## the reaction CH3OH* → CH2OH* + H* on Al/Ni-terminated NiAl(110)
rev-vdW-DF2 results
C-H distance in the transition state (breaking bond): 1.50 Å
magnitude of the transition state's imaginary frequency (rigid slab): 1033 cm-1
net Bader charge on the adsorbate in the transition state: -0.41 e
zero-point correction to the forward barrier: -0.16 eV

## the reaction SiCl3OC(CH3)(CHC(CH3)(O))* → SiCl2OC(CH3)(CHC(CH3)(O))* + Cl* on Ni/Si-terminated NiSi(111)
rev-vdW-DF2 results
remark: this method missed its lab check; a lower, chelated state may have been missed; the saddle is mainly another motion than the bond's breaking
activation barrier from the adsorbed reactant: 0.91 eV